First-principles data

formula, symmetry, method, atomic volume [Å³/atom]
Ag3Al4, Imm2, r²SCAN, 16.4
C18H14ClN3O3, P-1, r2SCAN+rVV10, 9.8
Ca2Ag6Ga3, P-62m, r²SCAN, 20.6
Hf15SiO32, P1, r²SCAN, 11.4
YNi4Si, Cmmm, r²SCAN, 13.3
Cu2MgF8, P2_1/c, r²SCAN, 11.9
MoIrPt, Imm2, r²SCAN, 14.9
Na2NdHoO4, I-4m2, r²SCAN, 14.3
LaAg3Zn2, Cmcm, r²SCAN, 20.2
Rb3SeF7, P4/mbm, r²SCAN, 18.2
NaSn5, P-42_1m, r²SCAN, 30.1
Mg3Cr2Al18, Fd-3m, r²SCAN, 16.2
AgCuHg2F8, P-1, r²SCAN, 13.8
MnPd10, C2/m, r²SCAN, 14.9
HfZr3Zn4, P4/mmm, r²SCAN, 18.2
Zr3Ga, Pm-3n, r²SCAN, 20.8